gaseous RuCpCl(CO), name: carbonylchloro(cyclopentadienyl)ruthenium
functional: binary-encounter-Bethe (BEB) theory on G0W0 levels//ωB97X-D3(BJ)
remark: not checked against measurements
maximum total electron-impact ionization cross section: 24.5 Å²
electron energy at the peak of the ionisation cross section: 74 eV

gaseous HfOF2, name: difluorooxohafnium
functional: binary-encounter-Bethe (BEB) theory on G0W0 levels//ωB97X-D3(BJ)
remark: not checked against measurements
maximum total electron-impact ionization cross section: 8.34 Å²
electron energy at the peak of the ionisation cross section: 99 eV

gaseous HfMeF, name: fluoro(methyl)hafnium
functional: binary-encounter-Bethe (BEB) theory on G0W0 levels//ωB97X-D3(BJ)
remark: not checked against measurements; the spin-orbit correction may lower a closed shell slightly too much
maximum total electron-impact ionization cross section: 10.0 Å²
electron energy at the peak of the ionisation cross section: 67 eV

gaseous GeO(OH)2, name: dihydroxooxogermanium
functional: binary-encounter-Bethe (BEB) theory on G0W0 levels//ωB97X-D3(BJ)
remark: this method missed its lab check
maximum total electron-impact ionization cross section: 8.50 Å²

gaseous SnCl3(NC4H8), name: trichloro(pyrrolidino)tin
functional: binary-encounter-Bethe (BEB) theory on Hartree-Fock orbitals with an ωB97M-V threshold
remark: this method missed its lab check
maximum total electron-impact ionization cross section: 23.4 Å²

gaseous SiF3(NCO), name: trifluoro(isocyanato)silane
functional: binary-encounter-Bethe (BEB) theory on Hartree-Fock orbitals with an ωB97M-V threshold
remark: this method missed its lab check
maximum total electron-impact ionization cross section: 8.34 Å²

gaseous Mn(OH)2, name: dihydroxomanganese
functional: binary-encounter-Bethe (BEB) theory on G0W0 levels//ωB97X-D3(BJ)
remark: not checked against measurements
maximum total electron-impact ionization cross section: 8.13 Å²
electron energy at the peak of the ionisation cross section: 95 eV

gaseous ZnEt(SMe), name: ethyl(methanethiolato)zinc
functional: binary-encounter-Bethe (BEB) theory on Hartree-Fock orbitals with an ωB97M-V threshold
remark: this method missed its lab check
maximum total electron-impact ionization cross section: 15.2 Å²